{"formula": "thermal ALD of ZrSi2 on Si-terminated ZrSi2(021) (axes c < a < b) from ZrCpCl3, then SiH3N(CH3)2", "case": "doses: 10 Pa for 2 s then 100 Pa for 10 s, with 5 s purges", "xc": "a mean-field microkinetic model on optB88-vdW//rev-vdW-DF2 (worse than guessing on published processes)", "remark": "this model missed its lab check; the model has no sink for the precursor's carbon, so any that stays limits growth; saturation is unsure, as dense layers rebuild the surface; no growth of ZrSi2, with solid Si3N4 favoured; that may be false, as this functional puts deposition too far uphill", "net areal density of Si atoms added per cycle at 100 °C [atoms/nm²]": 0.00, "net areal density of Zr atoms added per cycle at 100 °C [atoms/nm²]": 0.00, "net areal density of Si atoms added per cycle at 200 °C [atoms/nm²]": 0.00, "net areal density of Zr atoms added per cycle at 200 °C [atoms/nm²]": 0.00, "net areal density of Si atoms added per cycle at 300 °C [atoms/nm²]": 0.00, "net areal density of Zr atoms added per cycle at 300 °C [atoms/nm²]": 0.00}
{"formula": "thermal ALD of TiSi2 on Si/Ti-terminated C54-TiSi2(131) (axes a < b < c) from TiCl4, then SiCl4, then H2", "case": "doses: 10 Pa for 2 s then 100 Pa for 10 s then 100 Pa for 10 s, with 5 s purges", "xc": "a mean-field microkinetic model on r²SCAN+rVV10//rev-vdW-DF2 (worse than guessing on published processes)", "remark": "this model missed its lab check; some by-products' volatility is assumed; etching; that may be false, as this functional puts deposition too far uphill", "net areal density of Si atoms added per cycle at 400 °C [atoms/nm²]": -0.41, "net areal density of Ti atoms added per cycle at 400 °C [atoms/nm²]": -0.20}